At the r2SCAN+rVV10 level, the Mössbauer signal from 121Sb nuclei in Li3RaSb2 (C2/m, #12) shows an average Mössbauer isomer shift (IS) referenced to InSb of 1.21 mm/s.
According to DFT-r2SCAN, NiPt5Zn6 (P2/m, #10) has a (ρλ)_max (worst transport axis) of 14.4 ×10⁻¹⁶ Ω m².
According to r2SCAN+rVV10, Br8CeH2Tl (P-1, #2) has a D(E_F) with spin-orbit interaction of 0.41 per eV per atom.
According to DFT-r2SCAN, Na2CeMgS4 (P2/m) has a hole effective mass m_h* at 4° from the (100) normal of 1.4 m₀, an effective mass of holes at 4° to the c-axis of 2.7 m₀ and a b-axis hole effective mass of 6.2 m₀.
At the DFT-r2SCAN level, primitive tetragonal B4Rh4Y shows an Y 4d orbital occupancy per atom of 1.9, an occupied Y 4d band centre relative to E_F of -3.54 eV, a Rh 4d orbital occupancy per atom of 8.1, an occupied Rh 4d band centre relative to E_F of -3.58 eV, a B 2p orbital occupancy per atom of 2.4 and an occupied B 2p band centre relative to E_F of -4.75 eV.
At the r2SCAN+rVV10 level, IMgNaTe (P3m1, #156) shows an E above hull of 52 meV atom⁻¹, an atomisation energy per atom of 2.92 eV atom⁻¹, a crystal density of 3.78 g/cm3 and a formation energy per atom including spin-orbit coupling of -1.186 eV atom⁻¹.
At the DFT-r2SCAN level, Cu2LaSi2Sr (P-3m1, #164) shows a reflectivity for light of wavelength 450 nm of 31 %, a reflectivity for light of wavelength 550 nm of 49 %, a reflectivity for light of wavelength 633 nm of 53 % and a reflectivity for light of wavelength 650 nm of 53 %.
According to DFT-r2SCAN, red prussiate of potash (P21/c, #14) has a net spin moment of 0.00 μ_B/atom.
At the DFT-r2SCAN level, AlY3Zn (Cmcm, #63) shows a V/N of 25.4 Å^3/atom.
At the DFT-r2SCAN level, In2Nb13 (P-1, #2) shows a mean atoms-in-molecules (AIM) charge on Nb of 0.10 e and a mean atoms-in-molecules (AIM) charge on In of -0.66 e.
According to DFT-r2SCAN, Al4Ga3Mo2 (C2/m, #12) has a Mo 4d projected DOS at the Fermi level (states/eV per Mo atom) of 0.65, a Ga 4s projected DOS at the Fermi level (states/eV per Ga atom) of 0.061, a Ga 4p projected DOS at the Fermi level (states/eV per Ga atom) of 0.17 and an Al 3p projected DOS at the Fermi level (states/eV per Al atom) of 0.10.
According to DFT-r2SCAN, IrSi2Sr2 (C2/m, #12) has a D(E_F) with spin-orbit interaction of 0.34 per eV per atom.
According to DFT-r2SCAN, AuCa2N (R-3m, #166) has an electron effective mass m_n* (density of states) of 0.57 m₀, an effective density of states in the conduction band at 300 K of 1.1e+19 cm^-3, an energy separation between the two lowest conduction bands of 1.51 eV, a hole effective mass of 6.9 m₀, a m_dh* of 26 m₀ and a valence-band effective DOS at 300 K of 3.4e+21 cm^-3.
According to DFT-r2SCAN, NbNi4Pd (F-43m, #216) (remark: metallic, and in good metals electrons carry most of the heat) has a Pugh's ductility index (B/G) of 2.02, a longitudinal sound velocity of 6.24 km s⁻¹, a transverse sound velocity of 3.40 km s⁻¹, a mean sound speed of 3.80 km s⁻¹, a Debye characteristic temperature of 492 K and a theoretical minimum κ_L of 1.4 W m-1 K-1.
According to DFT-r2SCAN, CGaSc2 (C2/c, #15) has a ⟨V_Bader⟩(Sc) of 10.9 Å³, a ⟨V_Bader⟩(Ga) of 29.7 Å³ and a ⟨V_Bader⟩(C) of 17.4 Å³.
At the DFT-r2SCAN level, Li2Cu2HfS4 (C2/m) shows a calculated smallest valence-to-conduction band separation at the same k-point of 0.53 eV and a calculated electronic band gap E_g with SOC included of 0.53 eV.
At the DFT-r2SCAN level, MnNbNiPt (Pmmm, #47) shows a Nb 4d orbital occupancy per atom of 4.3, an occupied Nb 4d band centre relative to E_F of -3.16 eV, a Mn 3d orbital occupancy per atom of 5.7, an occupied Mn 3d band centre relative to E_F of -2.66 eV, a Ni 3d orbital occupancy per atom of 8.8 and an occupied Ni 3d band centre relative to E_F of -2.18 eV.
At the DFT-r2SCAN level, Ag2BaBiF8 (Pmn21, #31) shows an enthalpy of formation of -2.41 eV atom⁻¹.
At the DFT-r2SCAN level, AlCuVZn (P4mm, #99) shows a V 3d orbital occupancy per atom of 4.1, an occupied V 3d band centre relative to E_F of -1.81 eV, a Cu 3d orbital occupancy per atom of 9.8, an occupied Cu 3d band centre relative to E_F of -3.87 eV, a Zn 3d orbital occupancy per atom of 10 and an occupied Zn 3d band centre relative to E_F of -7.68 eV.
According to r2SCAN+rVV10 shifted to the HSE06 gap, Ca2Al(OH)6Br·2H2O (P-1, #2) has a photon energy hν at the 1 per micron onset of direct absorption of 6.12 eV, a calculated absorption onset relative to the band gap of 0.14 eV, a photon energy hν at the 10 per micron onset of direct absorption of 6.84 eV, a direct absorption coefficient at 589 nm of 0.00 per μm and an ideal solar conversion efficiency of a 0.5 micron thick PV cell without phonon-assisted absorption of 0.0 %.
At the DFT-r2SCAN level, MgNb2O12Pb4Ti (Pmm2, #25) shows a Pb 6s orbital occupancy per atom of 1.9, a Pb 6s-band center vs. VBM (occupied states) of -5.54 eV, a Pb 6p orbital occupancy per atom of 0.9, a Pb 6p-band center vs. VBM (occupied states) of -3.23 eV, a Ti 3d orbital occupancy per atom of 2.0 and a Ti 3d-band center vs. VBM (occupied states) of -3.47 eV.
According to DFT-HSE06, PaSe4Tl4 (C2/m, #12) has a calculated smallest valence-to-conduction band separation at the same k-point of 1.80 eV.
According to r2SCAN+rVV10, C16H16ClN3O4 (P-1, #2) has an enthalpy of formation of -0.20 eV atom⁻¹.
According to DFT-r2SCAN, BaCrN4Th (P21/m, #11) has a Pugh's ductility index (B/G) of 2.95, a longitudinal sound velocity of 4.00 km s⁻¹, a transverse sound velocity of 1.93 km s⁻¹, a mean sound speed of 2.17 km s⁻¹, a Debye characteristic temperature of 251 K and a theoretical minimum κ_L of 0.66 W m-1 K-1.